[transition-state theory on RPBE//r²SCAN+rVV10] a-SiO2 with 4.1 OH/nm², etch step (*O)3Si(OH) + HF(g) + H2O(g) → (*O)3SiF + H2O(g) + H2O(g) (HF replacing OH, with H2O as the proton's relay), at a site where one Si atom starts bonded to O at 1.60, O at 1.63, O at 1.64, O at 1.64 Å, 1.45 nm² cell (remark: r2SCAN+rVV10 missed its lab check on barriers; one patch of a glass that a learned potential made; one site of one small amorphous model; the products lie above the transition state; the surface is metastable, as it has a lower form): log10 of the rate coefficient in s⁻¹ for crossing the activation barrier from the adsorbed state, 25 °C = -5.1, log10 of the rate coefficient in s⁻¹ for crossing the activation barrier from the adsorbed state, 250 °C = 2.3, log10 of the rate coefficient in s⁻¹ for crossing the activation barrier from the adsorbed state, 600 °C = 6.2
[transition-state theory on RPBE//r²SCAN+rVV10] Si(001)-(2×1), bare except at the reaction site, reaction BH2* → BH* + H* (decomposition of an adsorbed fragment; the group's H moves to a surface Si atom that is three or more bonds from its site, and its B atom bonds to a surface Si atom that is two bonds from its site) at the two atoms of one dimer (Si-BH2 and Si-H), 2.36 nm² cell (remark: r2SCAN+rVV10 missed its lab check on barriers; a bare dimer is flat rather than buckled in some state; a spin crossing wasn't calculated; a structure isn't fully relaxed; its electronic state is in doubt; the surface rearranged as it relaxed): log10 of the rate constant in s⁻¹ at 400 °C = 0.4, log10 of the rate constant in s⁻¹ at 600 °C = 3.4, log10 of the rate constant in s⁻¹ at 800 °C = 5.3, log10 of the rate constant in s⁻¹ at 1000 °C = 6.6